r²SCAN gives CaBe2P2 (space group P-3m1) a me* (∥ ab) of 0.31 m₀ and a me*[001] of 6.5 m₀. r2SCAN+U gives MoNaSi2O6 (space group C2/c) an electron effective mass along [10−1] of 1.4 m₀, a me*[010] of 4.2 m₀ and an effective electron mass at 24° to the ab-plane normal of 20 m₀. r²SCAN predicts that La2CdO4 (lanthanum cadmium oxide) (space group C2/m) has a me*[010] of 0.67 m₀, a me* at 8° from [10−1] of 0.70 m₀ and a me* at 12° from [101] of 0.82 m₀. r2SCAN+rVV10 gives NaCu2TaSe4 (space group P-42m) a me* (∥ ab) of 1.3 m₀ and a me*[001] of 0.76 m₀. r2SCAN+rVV10 gives CdHg2Te2S (space group Cmc2_1) an electron m* (∥ a) of 0.032 m₀, a me*[010] of 0.037 m₀ and a me*[001] of 0.043 m₀. r2SCAN+rVV10 predicts that C14H4N2O8Zn2 (space group P42/mnm) has a me* (∥ ab) of 28 m₀. r2SCAN+U predicts that BiCrF6 (bismuth chromium fluoride) (space group R-3) has a me* (∥ ab) of 1.2 m₀ and a me*[001] of 1.2 m₀. r²SCAN predicts that RbK4H5 (space group C2/m) has a me*[010] of 0.50 m₀, a me* at 12° from [101] of 0.53 m₀ and a me* at 8° from [10−1] of 0.56 m₀. r2SCAN+rVV10 predicts that ReF7 (rhenium fluoride) (space group P-1) has an effective mass of electrons at an angle of 3° to the crystallographic b axis of 5.3 m₀, a me* at 22° from [11−1] of 15 m₀ and a me* at 18° from [101] of 26 m₀. r2SCAN+rVV10 predicts that NOClF4 (space group I4cm) has a me* (∥ ab) of 2.7 m₀ and a me*[001] of 5.5 m₀. r2SCAN+rVV10 gives C5H5O3N (space group P-1) a me* at 7° from [01−1] of 2.3 m₀, a me* at 13° from [110] of 8.1 m₀ and an electron effective mass m* along a direction tilted 29° from the reciprocal axis a* of 30 m₀. r²SCAN gives Mg3La2SiP6 (space group Pnma) a me*[010] of 0.27 m₀, a me*[001] of 1.0 m₀ and an electron m* (∥ a) of 2.8 m₀.